Computed values

Within r²SCAN+rVV10 with HSE06 band edges, the Ba₂BiSbO₆(112̄0)/WSe₂(0001) heterointerface is found to have a barrier height for holes going from Ba₂BiSbO₆ to WSe₂ of -0.617 eV and a barrier height for electrons going from WSe₂ to Ba₂BiSbO₆ of 0.669 eV.
the Y₂Si₂O₇(110)/Ge(100) heterointerface, fit 2 was studied in r²SCAN+rVV10 with HSE06 band edges, where its barrier height for holes going from Y₂Si₂O₇ to Ge equals -4.45 eV and its barrier height for electrons going from Ge to Y₂Si₂O₇ equals 1.50 eV.
Within r²SCAN+rVV10 with HSE06 band edges, the MgSiN₂(010)/CaTe(100) heterointerface is found to have a barrier height for holes going from MgSiN₂ to CaTe of -1.99 eV and a barrier height for electrons going from CaTe to MgSiN₂ of 1.58 eV.
Pnma LaFeO3(110) on P42/mnm TiO2(101) was studied in r²SCAN+rVV10 with HSE06 band edges, where its barrier height for holes going from LaFeO₃ to TiO₂ equals 0.211 eV and its barrier height for electrons going from TiO₂ to LaFeO₃ equals 0.494 eV.